Calculated properties

| crystal | symmetry | case | functional | remark | E_surf [J/m²] |
|---|---|---|---|---|---|
| KAuTe2 | P4/mbm | (100) surface, 4.0 Å film | WC | doubtful: it includes the strain energy of another functional's geometry | 0.15 |
| BaScZn2(110) slab | P4/mmm | 7.5 Å thick film | DFT (PBEsol) | - | 0.74 |
| MgTe | Pmmn | (010) surface, 21.0 Å film | SCAN+rVV10 | doubtful: it includes the strain energy of another functional's geometry | 0.33 |
| BaMgSnAs2(100) slab | Cmc2_1 | 6.8 Å thick film | PET-OMat-S (machine-learned potential) | - | 0.51 |
| Ca6Zn5Ga(010) slab | Cmmm | 7.6 Å thick film | PET-OMat-S (machine-learned potential) | - | 0.56 |
| Co3Ni | I4/mmm | (100) surface, 5.2 Å film | DFT (r2SCAN) | - | 2.55 |
| Sc5HfZn6(010) slab | Cmmm | 7.0 Å thick film | r2SCAN+SOC | doubtful: it includes the strain energy of another functional's geometry | 1.45 |
| WRhPt(010) slab | Imm2 | 9.7 Å thick film | BLYP | doubtful: it includes the strain energy of another functional's geometry | 2.47 |